Calculated properties

r2SCAN+rVV10 run on alpha-cristobalite SiO2 (101) surface carrying 4.9 × 10¹⁴ single silanols/cm², band of the Si-O stretch of OH bonded to Si (mixed with the motion of the slab's own bonds; 4 modes per cell) at the reacting site after the step O-HfCl3* + glycol → O-HfCl2(OCH2CH2OH)* + HCl (earlier: HfCl4 binds at O-H and loses Cl as HCl), slab model with a cell area of 1.6 nm² (remark: the product may have lower forms) finished: mean length of the stretching bonds = 1.619 Å, Cartesian force constant between the bond's two atoms (along the bond) = 27.9 eV/Å², share of the named motion in the band = 76 %
RPBE on r2SCAN geometries run on dipalladium silicide in P-62m, hexagonal, vacancy-assisted ruthenium migration, Pd-site substitutional–vacancy pair, vacancy also on the Pd site (remark: the same calculation in r2SCAN missed its lab check) finished: activation energy of diffusion at a fixed vacancy concentration = 1.25 eV
rev-vdW-DF2 run on clean Si(001)-2×1, band of the Si-C stretch of CH3 bonded to Si (one mode per cell) at the reacting site after the step SiH3CH3(g) → SiH2CH3* + H* (at the two atoms of one dimer (bare Si and bare Si)), 2.4 nm² cell (remark: the product may have lower forms) finished: mean length of the stretching bonds = 1.882 Å
rev-vdW-DF2 run on bare Cu(110) surface, ordered monolayer of the carboxylic acid C19H38O2 (R-COOH → RCOO* + ½ H2, R = octadecyl), coverage 3.72 molecules nm⁻², 1 per surface cell (remark: this kind of calculation missed its lab check; such tilts were far too large) finished: tilt of the tails from the surface normal = 48 degrees
r2SCAN run on a-In–Ga–Zn–O with cation ratio In:Ga:Zn = 1:4:1, Ga atom (neighbours O at 1.85, 1.86 and 1.95 Å; H at 1.61 Å; nearest metal Ga at 3.11 Å; 1.61 Å from the defect) at an O vacancy holding two H (charge +2; as one H on metal and a hydroxyl; the missing O was bonded to 2 Ga and 1 Zn; nearest metals Ga at 1.8 Å, Ga at 1.9 Å, Zn at 2.6 Å, Ga at 2.9 Å and Ga at 3.7 Å) (remark: not checked against measurements; a learned potential made the glass; without the cell's charged background, about 0.2 eV higher per unit of positive charge; with the core hole its sign may differ) finished: initial-state Ga 1s binding-energy shift (relative to its element's mean in the defect-free film) = 0.32 eV, initial-state Ga 1s binding-energy shift (relative to the same atom without the defect) = 0.30 eV
DD-PBE0 on HSE06 geometries run on gallium(III) nitride, (Sc_Ga + Mn_Ga) complex, charge +2, spin 1, about Cs symmetry, nucleus: Sc with 4 N at 2.04 to 2.14 Å, part of the defect, 3.18 Å from the atom with the most spin (remark: not checked against measurements) finished: quadrupole coupling eQVzz/h of ⁴⁵Sc = -10.7 MHz
ωB97M-V//ωB97X-D3(BJ) run on gas-phase reaction Ru(cyclo[CHCHCHCHN])(EtCp) + Si(NH2)4 → Ru(cyclo[CHCHCHCHN])(NHSi(NH2)3) + EtCpH, second reactant: a molecular model of an amino group; surface modeled: silicon nitride; EtCpH: 1-ethylcyclopentadiene (remark: not checked against measurements; the saddle lies below the separated products; another of the model's groups binds in the highest saddle, which may lie too low) finished: activation enthalpy at 298 K (from separated reactants, singlet path) = 191.1 kJ/mol
r2SCAN+rVV10 run on amorphous HfO2 with 6.7 F atoms/nm², C atom (bonded to H and 3 F) of intact adsorbed CHF3, areal coverage of 0.84 per square nanometer (remark: one small patch, and a learned potential made the glass; the surface is metastable, as it has a lower form) finished: bond length C-H = 1.09 Å, shortest bond length C-F = 1.32 Å, longest bond length C-F = 1.38 Å, height above the adsorbate-free surface's top heavy atom = -1.2 Å
r2SCAN+rVV10 run on hydroxyl-terminated alpha-Al2O3(1-102) with 4.1 terminal and 4.1 bridging OH groups per square nanometer, surface O atom (bonded to 2 H and Al; donating 2 H bonds to O; level with the adsorbate-free surface's top heavy atom) beside reacted H2S (split into SH (on Al) and H (on O)), areal coverage of 0.82 per square nanometer (remark: other products may be lower) finished: shortest bond length O-H = 0.99 Å, longest bond length O-H = 1.01 Å, bond length O-Al = 1.90 Å, shortest hydrogen-bond length from H to its acceptor (donated to O) = 1.57 Å
r2SCAN+rVV10 + transition-state theory with a kT/h prefactor run on regular C–C bond in the near-interface region of SiO2-covered 4H-SiC polar surfaces (structural model 4), 1.1 Å into the 4H-SiC from interface 1, the Si face, (0001), of 4H-SiC against SiO2, total charge 0, reaction: C-C + H2O → C-OH + H-C (remark: one path at one site in one model; not checked against measurements) finished: log10 of the zero-point-corrected forward rate per second (at 125 °C) = -27.1, log10 of the zero-point-corrected forward rate per second (at 400 °C) = -10.5, log10 of the zero-point-corrected reverse rate per second (at 125 °C) = -11.6, log10 of the zero-point-corrected reverse rate per second (at 400 °C) = -1.4
HSE06 on r2SCAN geometries run on amorphous Ga-Zn mixed oxide with a molar Ga-to-Zn ratio of 1:5, Zn atom (bonded to 4 O at 1.95 to 2.04 Å), pristine, quenched model 5 (remark: such values missed their lab check; a learned potential made the glass) finished: quadrupole coupling C_Q of ⁶⁷Zn = -17.4 MHz
r2SCAN+rVV10 run on (110) face of zinc-blende ZnS covered with one H2S per outermost zinc atom, with one in three molecules dissociated into SH and H, band of the S-H stretch of SH bonded to Hf and Zn (2 modes per cell) at the reacting site after the step S-H* + HfCl4 → S-HfCl3* + HCl, slab model with a cell area of 1.2 nm² (remark: the product may have lower forms) finished: harmonic wavenumber (intensity-weighted mean) = 2669 cm-1, anharmonic wavenumber (Morse estimate) = 2563 cm-1, harmonic wavenumber with D in place of H = 1916 cm-1
TASK on r2SCAN geometries run on 3C-SiC (F-43m) with Tl on 3.12% of the C sites (1.5×10²¹ cm⁻³), periodic array of neutral dopants, at the undoped r2SCAN lattice, no spin-orbit coupling (remark: not checked against measurements) finished: magnetic moment per dopant = 1.05 μB, magnetic moment on Tl = 0.24 μB, magnetic moment on Tl's neighbors = 0.20 μB
PBEsol on HSE06 geometries run on rutile titania, Os_Ti defect, charge +1, spin 3/2, about D2h symmetry, nucleus: O with 1 Os at 1.96 Å and 2 Ti at 1.99 to 2.00 Å, 1.96 Å from the atom with the most spin, mean of 2 alike finished: isotropic ¹⁷O hyperfine coupling a = 0.82 MHz, axial ¹⁷O hyperfine coupling b (A∥ = a + 2b) = 2.32 MHz, quadrupole coupling eQVzz/h of ¹⁷O = -3.45 MHz, net spin on the atom (in its Voronoi cell) = 0.104 electrons
r2SCAN+rVV10 + harmonic transition-state theory on rescaled r2SCAN geometries and vibrations run on AlN2Ti in I41/amd, tetragonal, argon hopping between interstitial positions, Ar on the N site with that N atom displaced, fastest direction, in the (001) plane, 1 bar Ar, dilute limit, no compound formation (remark: not checked against measurements; the small cell strains the interstitial, raising its energy; the small cell strains the saddle, raising its energy) finished: log10 of the permeability in atoms/(m s) (100 °C) = -209.4, log10 of the permeability in atoms/(m s) (400 °C) = -109.4, log10 of the permeability in atoms/(m s) (800 °C) = -63.0
HSE06 run on a-Al2O3 on a-InGaZnO4, O atom (bonded to 3 Al at 1.76 to 1.86 Å; 3.8 Å from the defect's centre; 4.6 Å into the amorphous Al2O3 from the interface) at an O vacancy with added 2 F (charge 0; 2.3 Å into the amorphous Al2O3 from the interface) in a stack (remark: one small model of the interface) finished: intrinsic-atomic-orbital (IAO) charge of O (ground state) = -0.90 e
HSE06 on r2SCAN geometries run on amorphous In-Zn oxide (In:Zn = 1:3), Zn atom (bonded to 3 O; to 4 O without the defect; 2.89 Å from the defect) at an O vacancy with one H 3.9 Å away (charge -1; as H on metal; the missing O was bonded to 1 In and 3 Zn; the metals nearest to the vacant site are Zn at 1.5 Å, Zn at 1.7 Å, Zn at 1.8 Å, Zn at 2.6 Å and Zn at 2.9 Å) (remark: such values missed their lab check; a learned potential made the glass; metals trap two of the electrons, and in HSE06 such forms are almost never as stable as charge +1) finished: quadrupole coupling C_Q of ⁶⁷Zn = 46.4 MHz
G0W0@ωB97X-D3(BJ)//ωB97X-D3(BJ) run on gaseous MnO(OH), name: hydroxooxomanganese (remark: not checked against measurements; spin-contaminated) finished: binding energy of occupied level 7 (counted from the highest, with levels of like energy grouped) = 13.1 eV, binding energy of occupied level 8 (counted from the highest, with levels of like energy grouped) = 13.4 eV, binding energy of occupied level 9 (counted from the highest, with levels of like energy grouped) = 13.5 eV, binding energy of occupied level 10 (counted from the highest, with levels of like energy grouped) = 13.6 eV, binding energy of occupied level 11 (counted from the highest, with levels of like energy grouped) = 14.2 eV, binding energy of occupied level 12 (counted from the highest, with levels of like energy grouped) = 16.6 eV
collision-limit rate theory on ωB97M-V//ωB97X-D3(BJ) run on the gas-phase protolysis Ni(CH3O)Cl + CH3OH → Ni(CH3O)2 + HCl (remark: this method missed its lab check on rates; no saddle was found, and the real rate may be far lower) finished: log10 of an upper bound on the rate constant in cm³ molecule⁻¹ s⁻¹ (100 °C, high-pressure limit) = -20.9, log10 of an upper bound on the rate constant in cm³ molecule⁻¹ s⁻¹ (200 °C, high-pressure limit) = -18.7, log10 of an upper bound on the rate constant in cm³ molecule⁻¹ s⁻¹ (300 °C, high-pressure limit) = -17.3, log10 of an upper bound on the rate constant in cm³ molecule⁻¹ s⁻¹ (400 °C, high-pressure limit) = -16.3
r2SCAN on HSE06 geometries run on aluminium nitride, (Y_Al + Mg_Al) complex, charge 0, spin 1/2, about Cs symmetry, nucleus: Al with 4 N at 1.87 to 1.90 Å, 4.52 Å from the atom with the most spin, mean of 2 alike finished: net spin on the atom (in its Voronoi cell) = 0.004 electrons
ωB97M-V/SMD//B3LYP-D4 run on aqueous etch step in which acetic acid breaks the Ti-O bond of the TiO2 model cluster Ti(OH)3-OTi(OH)3, 1 M etchant, 3 more waters treated explicitly, bond from the metal to the incoming group forms first (remark: this method missed its lab check; rough, as its top isn't a saddle; B3LYP-D4 and ωB97M-V disagree, so the saddle may be misplaced; the metal has fewer neighbors than in many solids, so may react far more easily than its film; the metal may hold too few waters; ωB97M-V's barriers on metals are below measured ones; forms with a further bridge, which can be much lower, were left out) finished: Gibbs energy barrier at 25 °C (largest rise from the reactants or any minimum reached first, even off the path) = 47.3 kJ/mol, log10 of the Eyring rate per bond in s⁻¹ (25 °C, 1 mol/L of etchant) = 4.5
r2SCAN run on amorphous In-Ga mixed oxide with a molar In-to-Ga ratio of 1:2, O atom (bonded to 2 In and 1 Ga; 3.07 Å from the defect) at interstitial H (charge +1; as a hydroxyl; nearest metals Ga at 2.2 Å, Ga at 2.4 Å, Ga at 2.7 Å, Ga at 2.7 Å and Ga at 2.8 Å) (remark: such values missed their lab check; a learned potential made the glass; includes a lasting rearrangement of the glass) finished: quadrupole coupling C_Q of ¹⁷O = 5.33 MHz, field-gradient asymmetry η = 0.16
RPBE run on individual Hf atom on the (111) surface of Ir (remark: the same calculation in r2SCAN+rVV10 missed its lab check on barriers) finished: hopping diffusion barrier in the easiest direction = 0.429 eV
r2SCAN+rVV10 run on Ru(10-10) with its terrace covered by 9.8 F per nm², etch step *RuO2 + *F → RuO2F(g) (the Ru is an adatom, and takes F from the terrace), in-plane supercell area: 0.92 nm2 (remark: not checked against measurements; r2SCAN+rVV10's magnetism here may be an artefact; the open-shell product is less sure) finished: overall barrier (largest rise from any state to a later one, desorption included) = 4.67 eV
RPBE on r2SCAN geometries run on W2C in P-31m, Be migration by the vacancy mechanism, on W's site, paired with a vacancy of W (remark: not checked against measurements; activation energies built on it missed their lab check) finished: migration barrier (within the (001) plane) = 2.44 eV, upper bound on the migration barrier (in all three dimensions) = 2.60 eV, top of the highest hop in which the guest moves (above the lowest guest-vacancy pair) = 2.27 eV
ωB97M-V/SMD//B3LYP-D4 run on second transition state in the aqueous cleavage of the Si-O bond of Si(NH2)2(OH)-OSiH3 (a cluster model of silicon oxynitride) by H2F3⁻, 3 further explicit waters, etchant at 1 mol/L, associative path; at this point: H transfer finished: Si-O Wiberg bond order (bond to the leaving group) = 0.69, intrinsic atomic orbital charge on the central Si = 1.88 e, intrinsic atomic orbital charge on the leaving O = -1.02 e
PBE0-D3(BJ)/SMD//B3LYP-D4 with no outer waters run on reaction [Zr(OH)4(H2O)2] + C6H9NO6 ⇌ [Zr(C6H6NO6)(OH)(H2O)3] + 2 H2O in aqueous solution, ligand, in any protonation state: nitrilotriacetate (remark: not checked against measurements, and ωB97M-V/SMD's mean absolute error on binding constants is 9.3 log units) finished: log10 of the equilibrium constant at 25 °C = 20.9
rev-vdW-DF2 run on adsorbed MoF6 on tetragonal MoSi2(112) (Si termination, 6.5 Cl/nm² preadsorbed), periodic surface cell of 1.24 square nanometres (remark: this method missed its lab check on clean surfaces; the surface itself rearranges; the layer rearranges into a higher form than its reference, and a lower one may exist; may include a further rebuilding of the surface) finished: adsorption energy (negative if bound) = -0.97 eV
HSE06 on r2SCAN geometries run on zinc(II) oxide in P63mc, hexagonal, decohesion between adjacent (0001) planes, wz, cut across a 1.98 Å interplanar spacing, Zn/O terminations on opposite sides (remark: not checked against measurements; may depend on the slab's thickness) finished: relaxed work of separation (both faces together, in the 1×1 cell) = 4.38 J/m²
r2SCAN on r2SCAN+rVV10 geometries run on bare, unpassivated (001) surface of the C54 polymorph of TiSi2, surface Si atom (bonded to 2 Si and 4 Ti, and to Ti of the adsorbate; 0.1 Å below the adsorbate-free surface's top heavy atom) beside reacted TiCp(NMe2)3 (split into C6H18N3Ti (on Si and Ti) and C5H5 (on Ti)), areal coverage of 0.64 per square nanometer (remark: the thin slab distorts; the surface is metastable, as it has a lower form; other products may be lower) finished: Bader charge of Si (ground state) = -0.75 e, Bader charge of Si (with the core hole, counting its charge) = -1.25 e
r2SCAN+rVV10 run on polar orthorhombic (Pca21) HfO2 with Sc on 12.5% of the cation sites and compensating vacancies on 3.12% of the O sites, (001) film at +2% biaxial strain, one quasi-random Hf28Sc4O62 cell, uniform polarization reversal with oxygen crossing the cation planes, through Pbcm (remark: this method missed its lab check; includes an atom's hop to another site; real films switch at far lower fields) finished: intrinsic coercive field from the path's steepest slope (forward) = 16.3 MV/cm, intrinsic coercive field from the path's steepest slope (backward) = 17.1 MV/cm
rev-vdW-DF2 run on elementary step cyclo[CH2CH2CH2CHCH]* → cyclo[CH2CH2CHCHCH]* + H* on the Hf/N-terminated HfN(100) surface (remark: not checked against measurements) finished: reaction energy (each species adsorbed separately) = -0.17 eV